V3Ba2O9 (P2_1, no. 4), point defect La_{Ba} (10-fold site), substituted fraction x = 1/4 by OFR2 (remark: doubtful: it includes the strain energy of another functional's geometry) -> substitution energy -1.55 eV
Mg5Sc3 (Cmmm), Zr substituting for Sc (14-fold site), 1 in 12 by r2SCAN -> density of states within about 0.4 eV of the Fermi level 0.780 states/eV per atom
K2NiF4-type dicalcium silicate(100) slab, 5.3 Å thick film by HSEsol -> ionization potential 4.81 eV
Sn2Cu4AgPd (Pm, no. 6), neutral point defect Sn_{Pd}, supercell of 32 atoms by r²SCAN+SOC -> density of states within about 0.4 eV of the Fermi level 0.268 states/eV per atom
Si11Ge (C2, no. 5) by DD-RSH-CAM -> computed band gap 1.29 eV
Ba2Cu4AsSb3 (C222), P substituting for Sb (4-fold site), 1 in 9 by r2SCAN -> density of states within about 0.4 eV of the Fermi level 0.347 states/eV per atom
In2AuPd, (110)-cut slab, t ≈ 12 Å, outermost In atoms replaced with Ag by HISS -> computed band gap 0.00 eV
Mn6Fe6CoNi2 (Cm) by HISS -> net magnetic moment 2.05 μB per atom